Q: What does RPBE on rescaled r2SCAN geometries give for the V_Si–He complex in Mo3Si [Pm-3n, No. 223] (He (2 Mo, 4 Si nearby) with one Mo antisite on an Si site, solution energy with vacancy formation, μ_He = He gas, μ_Si = elemental Si) (remark: not checked against measurements)?
A: The energy of solution ΔE_sol (ZPE not included) is 5.85 eV and the E_sol incl. r2SCAN ZPE is 5.94 eV.

Task: estimate the harmonic transition-state theory on optB88-vdW//rev-vdW-DF2 result for the decomposition of CHNH* to CH* + NH* on Al(CH3)-covered Al/Ni-terminated NiAl(110) at 5.3 Al(CH3)/nm² (periodic surface cell of 0.94 square nanometres) (remark: the same calculation in rev-vdW-DF2 missed its lab check on clean surfaces' barriers).
Answer: log10 of the forward rate coefficient in s⁻¹ at 200 °C 0.5, log10 of the forward rate coefficient in s⁻¹ at 300 °C 2.7 and log10 of the forward rate coefficient in s⁻¹ at 400 °C 4.3